ferroelectric SrBi2Ta2O9, Pt substitutional on Ta
functional: r2SCAN
remark: the spin is unsure
μ_Pt in the PAW sphere at defect charge state q = +1: 0.61 Bohr magnetons
μ_Pt in the PAW sphere at defect charge state q = 0: 0.31 Bohr magnetons